Hf$_3$Pt$_2$ [C2/m] by HSEsol (remark: doubtful: this method may have relaxed the cell to another structure than the given one) -> average DOS within approximately ±0.4 eV of the Fermi level 0.667 states/eV per atom
Ti5WSb2 [P-4m2] by PBEsol -> volume 16.8 Å^3/atom
MgAuAgIn [F$\bar{4}$3m], using the MgIrAgIn cell parameters by r2SCAN -> electron-phonon coupling strength λ 0.293, electronic mean free path at T = 300 K 24.45 nm
CdZn$_3$S$_4$ [P$\bar{4}$m2], using the CdZn$_3$Se$_4$ cell parameters by Stillinger-Weber (force field) -> lowest zone-center optical phonon frequency (negative if imaginary) 89.78 cm-1